PbCd2SSe2 (space group #44) | WC | mean electron mass: 0.37 electron masses
La4SbBi3 (space group #221) | PET-MAD-S 1.6 (machine-learned potential) (remark: without LO-TO splitting) | top optical phonon: 101 cm⁻¹
ScIn2Al3N6 (space group #156) | DFT-r2SCAN | energy of formation: -1.05 eV per atom
aluminium chloride, 2D sheet | DFT-PBE (remark: doubtful) | mean electron mass: 1.72 electron masses
In2CS (space group #160) | PET-MAD-S 1.6 (machine-learned potential) | energy of formation: 0.09 eV per atom
ordered CdS0.5Se0.25Te0.25 (space group #156) | DFT-PBEsol | density: 5.367 g/cm³ | mean distance to the nearest neighbour: 2.576 Å | lattice constant a: 4.279 Å | lattice constant c: 14.06 Å | mean distance from the Cd site to its 4 nearest neighbours: 2.630 Å
NbSn2S6 (space group #164), in the VSn2S6 lattice | PBE+D3(BJ) | density of states within about 0.2 eV of the Fermi level: 0.263 states/eV per atom
PtCu (space group #221), P = 12 GPa | WC | density of states within about 0.2 eV of the Fermi level: 1.018 states/eV per atom | mean Fermi velocity: 3.283 10⁵ m/s